First-principles data

compound	symmetry	system	theory	spin density integrated over the atom's Voronoi cell [electrons]
monoclinic HfO2	P21/c	Al on Hf's site next to interstitial Li, charge +1, spin 1/2, about C1 symmetry, nucleus: Hf with 7 O at 2.05 to 2.23 Å, 2.2 Å from the atom with the most spin	DD-PBE0 on HSE06 geometries	-0.015
β-SiC	-	Si-site Co (Co_Si), 3C polytype, charge -1, spin 2, about D2d symmetry, nucleus: C with 4 Si at 1.88 to 1.90 Å, 4.76 Å from the atom with the most spin, mean of 4 alike	r2SCAN on HSE06 geometries	0.022